First-principles data

According to r2SCAN+rVV10, PbTe (lead(II) telluride) (P6₃/mmc) has a mean atoms-in-molecules (AIM) basin volume for Pb of 32.1 Å^3 and a mean atoms-in-molecules (AIM) basin volume for Te of 48.2 Å^3.
At the r2SCAN level, Ta₂K₂O₃F₆ (Pnma) shows a mean atoms-in-molecules (AIM) basin volume for K of 19.9 Å^3, a mean atoms-in-molecules (AIM) basin volume for Ta of 8.9 Å^3, a mean atoms-in-molecules (AIM) basin volume for O of 16.3 Å^3 and a mean atoms-in-molecules (AIM) basin volume for F of 16.0 Å^3.
At the r2SCAN level, perovskite rubidium calcium hydride shows a mean atoms-in-molecules (AIM) basin volume for Rb of 28.7 Å^3, a mean atoms-in-molecules (AIM) basin volume for Ca of 14.4 Å^3 and a mean atoms-in-molecules (AIM) basin volume for H of 16.3 Å^3.
According to r2SCAN, scheelite-type silver pertechnetate has a mean atoms-in-molecules (AIM) basin volume for Ag of 17.2 Å^3, a mean atoms-in-molecules (AIM) basin volume for Tc of 9.9 Å^3 and a mean atoms-in-molecules (AIM) basin volume for O of 13.5 Å^3.
According to r2SCAN+rVV10, ReNaKCl₆ (P-31c) has a mean atoms-in-molecules (AIM) basin volume for K of 21.5 Å^3, a mean atoms-in-molecules (AIM) basin volume for Na of 9.2 Å^3, a mean atoms-in-molecules (AIM) basin volume for Re of 13.4 Å^3 and a mean atoms-in-molecules (AIM) basin volume for Cl of 33.5 Å^3.
According to r2SCAN, AlIn₃O₆ (R-3) has a mean atoms-in-molecules (AIM) basin volume for In of 12.1 Å^3, a mean atoms-in-molecules (AIM) basin volume for Al of 3.3 Å^3 and a mean atoms-in-molecules (AIM) basin volume for O of 13.1 Å^3.
At the r2SCAN level, MgIn₂B₂O₆ (P-1) shows a mean atoms-in-molecules (AIM) basin volume for Mg of 4.9 Å^3, a mean atoms-in-molecules (AIM) basin volume for In of 17.0 Å^3, a mean atoms-in-molecules (AIM) basin volume for B of 1.6 Å^3 and a mean atoms-in-molecules (AIM) basin volume for O of 14.9 Å^3.
According to r2SCAN+rVV10, Rb₂FrI₃ (P-3m1) has a mean atoms-in-molecules (AIM) basin volume for Fr of 47.3 Å^3, a mean atoms-in-molecules (AIM) basin volume for Rb of 31.1 Å^3 and a mean atoms-in-molecules (AIM) basin volume for I of 64.3 Å^3.